With r2SCAN+rVV10, we obtain for indium tin tungsten oxide glass (Sn/(In+Sn+W) = 0.36, W/(In+Sn+W) = 0.06) (remark: a learned potential made the glass) a density ρ of 6.807 g/cm3, a Young's modulus (Y) of 107 GPa, a cation coordination number (mean) of 5.76, a mean bond distance of 2.111 angstrom and a formation energy of -1.81 eV per atom.
With r2SCAN+rVV10, we obtain for Te-Sb-Ge glass (22 at.% Sb and 14 at.% Ge, balance Te) (remark: a learned potential made the glass) a density ρ of 5.731 g/cm3, a Young's modulus (Y) of 21.3 GPa, a mean coordination number (MCN) of 2.71, a mean bond distance of 2.823 angstrom and a formation energy of 0.0239 eV per atom.
Calculations on Fe-B-Co glass (13 at.% B and 9 at.% Co, balance Fe) with r2SCAN (remark: a learned potential made the glass) yield a density ρ of 7.537 g/cm3, a mean coordination number (MCN) of 12.4, a mean bond distance of 2.512 angstrom and a formation energy of 0.0636 eV per atom.
Calculations on tin gallium zirconium oxide glass (Ga/(Sn+Ga+Zr) = 0.29, Zr/(Sn+Ga+Zr) = 0.18) with r2SCAN (remark: a learned potential made the glass) yield a DC dielectric constant of 15.7.